- Ba2BiZnO5 [Cmc21]: r2SCAN optical dielectric constant (real part, 633 nm) 4.9, absorptive part ε2 of the complex permittivity for 633 nm light 0.81
- TaGeSb [No. 129]: r2SCAN formation energy per atom -0.2 eV per atom
- AgAu₇Sn₂Sb₂ [No. 139]: r2SCAN average volume per atom 23 Å³/atom
- Sr3Sc2O5Br2 [I4/mmm]: r2SCAN+rVV10 formation energy per atom -3.3 eV per atom
- LaMgPd₅P₂ [No. 123]: r2SCAN electron occupation of the 5d subshell per lanthanum atom 2.1, normalized first moment of the occupied La 5d projected density of states about EF -3.64 eV, electron occupation of the 4f subshell per lanthanum atom 0.2, normalized first moment of the occupied La 4f projected density of states about EF -2.79 eV, electron occupation of the 4d subshell per palladium atom 9.3, normalized first moment of the occupied Pd 4d projected density of states about EF -3.37 eV
- CsAuI₄ [No. 15]: r2SCAN+rVV10 formation energy per atom -0.7 eV per atom
- C₁₀H₁₀CaO₈S₂ [No. 2]: HSE06 calculated direct gap Eg^dir 3.72 eV, calculated fundamental gap including spin–orbit effects 3.72 eV
- La₂EuRhPt₂Pb₃ [No. 38]: r2SCAN unsigned quadrupole coupling constant (QCC) of Eu 64.8 MHz, highest NQR transition frequency for Eu 19.4 MHz, rhodium electric field gradient (Vzz) 7.27 ×10²¹ V/m², asymmetry parameter η of the Rh EFG tensor 0.17